Computed values

CrRh2 in I4/mmm; HSE12s (remark: without LO-TO splitting); top zone-centre optical mode: 305 1/cm
Nb10Sn7 in P-31m, on the lattice of Nb10Pb7; PBEsol; bulk modulus K: 92 GPa
InNiGaF$_6$ in P312; LDA+U; theoretical bandgap energy: 3.19 eV
Fe$_6$AlGe$_2$ in P$\bar{6}$2m; PBEsol+SOC; theoretical bandgap energy: 0.00 eV
In$_2$CS in I$\bar{4}$2d; PBEsol+D3 (remark: without LO-TO splitting); top zone-centre optical mode: 634 1/cm
Ta$_4$VW in C2/m, +1.5% [010]/[001] shear strain; PBEsol; theoretical bandgap energy: 0.00 eV
NiPtAl$_{12}$ in P$\bar{1}$; SG4; theoretical bandgap energy: 0.00 eV
Ru$_3$ZnSi$_2$ in P4/mmm; PET-OMat-S (machine-learned potential); single-crystal elastic constant C44: 80.48 GPa; Poisson's ratio (Voigt–Reuss–Hill average): 0.306; longitudinal wave velocity of the polycrystalline aggregate: 6.101 km s⁻¹; speed of sound (shear waves, polycrystal): 3.227 km s⁻¹; Debye temperature Θ$_D$ from the average sound velocity: 456.3 K
LaRuCoSi2 in I-4m2; LDA; volume per atom: 16.1 A^3/atom
LiAg$_2$ in Fd$\bar{3}$m; SevenNet-0 (machine-learned potential); bulk modulus K: 59 GPa
VCu$_3$ in Fm$\bar{3}$m; MS2; theoretical bandgap energy: 0.00 eV
TiTaCu$_5$Pt in Pmm2, ε$_{biax}$ = -2.4% in the (001) plane; PET-MAD-S 1.6 (machine-learned potential); volume per atom: 13.2 A^3/atom
SnCd$_4$Te$_5$ in R3m; r2SCAN; harmonic average of the effective mass of holes over crystal directions: 0.709 m0
Fe$_2$ZnGa in I4/mmm; HISS; N(E) within ~0.4 eV of E$_F$: 0.247 states/eV per atom; highest spin magnetic moment among all atomic sites: 2.997 μB
CdMg$_4$S$_3$Te$_2$ in Imm2; PBEsol; harmonic average of the effective mass of holes over crystal directions: 0.579 m0
Cs$_2$N$_3$Cl in P4/mbm; SevenNet-0 (machine-learned potential); volume per atom: 27.9 A^3/atom
SrCuSn in P6$_3$/mmc; rev-vdW-DF2 (remark: doubtful: it includes the strain energy of another functional's geometry); ΔH$_f$: -0.42 eV per atom
TiMn$_2$Mg in P4/mmm; PBEsol (remark: doubtful); net spin moment: 0.92 μ_B/atom
chloranil (C$_6$Cl$_4$O$_2$), ε$_{biax}$ = +0.75% in the (001) plane; r2SCAN+rVV10 (remark: doubtful); CBM effective mass: 3.68 m0
Ge$_2$H$_4$O$_2$SSe in Pc, at 4 gigapascals; rVV10; CBM effective mass: 0.65 m0
NbCo$_3$Si$_5$ in I$\bar{4}$m2; PET-OMat-S (machine-learned potential); arithmetic mean of the Voigt and Reuss shear moduli: 57.50 GPa; Hill-averaged Young's modulus: 154.9 GPa; single-crystal elastic constant C11: 270.0 GPa; single-crystal elastic constant C12: 107.5 GPa; single-crystal elastic constant C13: 127.3 GPa; single-crystal elastic constant C33: 250.3 GPa
ScInGaNiO$_6$ in R3; PBEsol; volume per atom: 10.7 A^3/atom
Ni$_2$SSe$_2$ in R$\bar{3}$m, at 6 gigapascals; rev-vdW-DF2; volume per atom: 15.0 A^3/atom
PuIr$_3$B$_2$ in P6/mmm; r2SCAN; volume per atom: 13.5 A^3/atom